DFT results

near-interfacial V_O defect containing 2 added H atoms, a-HfO2 on a-In3GaZn2O8, 2.9 Å deep in a-In3GaZn2O8, measured from interface 1
functional: DFT-HSE06
remark: one site in one model; the passivant doesn't stay bonded at the defect
net spin moment (charge state +4): 0.00 μB

near-interface O vacancy with incorporated NH in model 2 of the a-SiO2/a-InGaZnO4 stack, 0.5 Å deep in a-InGaZnO4, measured from interface 1
functional: DFT-HSE06
remark: one site in one model; the passivant doesn't stay bonded at the defect
net spin moment (charge state +4): 2 μB
largest Hirshfeld spin of one atom, on N (charge state +4): 1.53 μB